## gaseous SiHBr3⁻, doublet, anion of: tribromosilane
ωB97X-D3(BJ) results
Si-H distance: 1.485 Å
shortest Si-Br distance (center to ligand): 2.286 Å
longest Si-Br distance (center to ligand): 2.441 Å
smallest Br-Si-Br angle: 100 degrees
largest Br-Si-Br angle: 155 degrees
smallest Br-Si-H angle: 95 degrees

## gaseous SiH3F, name: fluorosilane
ωB97X-D3(BJ) results
Si-H distance (center to ligand): 1.479 Å
Si-F distance: 1.606 Å
F-Si-H angle: 108 degrees
H-Si-H angle: 111 degrees

## first intermediate in the aqueous oxidation of the Si-H bond of SiHF2-H by HO2⁻, 3 further explicit waters, etchant at 1 mol/L, multistep oxidation; at this point: adduct
B3LYP-D4/C-PCM results
Si-H distance (bond to the leaving group): 1.484 Å
Si-O distance (new bond): 1.688 Å
angle between the new bond and the bond to the leaving group: 119 degrees